{"compound": "monoclinic NbFe2Te3", "space_group": "P21/m", "system": "ultrathin sheet, 2L", "method": "r2SCAN+rVV10", "magnetic moment per atom [Bohr magnetons per atom]": 0.78}
{"compound": "rhombohedral Zr2V3W", "space_group": "R-3m", "method": "MACE-MPA-0 (machine-learned potential)", "E_form [eV atom⁻¹]": -0.02}